Computed values

harmonic transition-state theory on r2SCAN+rVV10//rev-vdW-DF2 predicts that the dissociation of adsorbed H2 into 2 adsorbed H atoms on Ir(211) at an EtCp coverage of 2.2 nm⁻² (slab area 1.82 × 10⁻¹⁴ cm² per cell) (remark: the same calculation in rev-vdW-DF2 missed its lab check on clean surfaces' barriers; the saddle is mainly another motion than the bond's breaking) has a log₁₀ of the forward rate constant kf (s⁻¹) at 200 °C of 11.3, a log₁₀ of the forward rate constant kf (s⁻¹) at 300 °C of 11.2, a log₁₀ of the forward rate constant kf (s⁻¹) at 400 °C of 11.2 and a log10 of the reverse rate coefficient in s⁻¹ per surface site at 300 °C, for unit coverages of the reacting species of 0.6.

harmonic transition-state theory on optB88-vdW//rev-vdW-DF2 predicts that the reaction AlH(CH3)Cl* → Al(CH3)Cl* + H* on Al/Cu-terminated η2-CuAl(001) (axes b < c < a) (remark: the same calculation in rev-vdW-DF2 missed its lab check on barriers) has a log₁₀ of the forward rate constant kf (s⁻¹) at 200 °C of 5.5, a log₁₀ of the forward rate constant kf (s⁻¹) at 300 °C of 6.9, a log₁₀ of the forward rate constant kf (s⁻¹) at 400 °C of 7.9, a log10 of the reverse rate coefficient in s⁻¹ per surface site at 300 °C, for unit coverages of the reacting species of 8.3 and a log₁₀ of the surface reaction probability per collision from the gas phase at 300 °C of 0.0.